DFT results

Sb4SeS3I4 (space group Pm) was studied in DFT (PBEsol) (remark: doubtful: the cell and its end members may not have kept one structure), where its formation energy referenced to the P21/m phases of SbSI and SbSeI equals 0.961 meV per atom. Within PBEsol0, Sb2SeSI2 (space group Pmn21) (remark: doubtful: it includes the strain energy of another functional's geometry) is found to have a formation energy referenced to the P21/m phases of SbSI and SbSeI of 2.089 meV per atom.